{"compound": "vanadium nickel silicide (V₅NiSi₂)", "space_group": "P4̄m2, no. 115", "method": "r²SCAN", "density [g/cm³]": 6.181, "mean distance to the nearest neighbour [Å]": 2.375, "lattice constant a [Å]": 4.603, "lattice constant c [Å]": 4.686, "mean distance from the Ni site to its 14 nearest neighbours [Å]": 2.693}